Calculated properties

InGaZnO₄ in a low-density amorphous state at 5.24 g/cm³, In atom (with a share of the trapped electrons; neighbours O at 2.09, 2.14 and 2.18 Å; nearest metal In at 2.90 Å; 3.9 Å from the defect) at an O vacancy holding one H (charge -1; as H on metal; the missing O was bonded to 2 Ga and 1 Zn; nearest metals Ga at 1.8 Å, Ga at 1.9 Å, Zn at 2.4 Å, Zn at 3.1 Å and Zn at 3.3 Å)
functional: r²SCAN
remark: not checked against measurements; a learned potential made the glass; metals trap two of the electrons, and in HSE06 such forms are almost never as stable as charge +1; without the cell's charged background, about 0.2 eV higher per unit of positive charge; with the core hole its sign may differ
initial-state In 1s binding energy relative to the average for indium in the defect-free film: -0.04 eV
change in the atom's initial-state In 1s binding energy on introducing the defect: 0.35 eV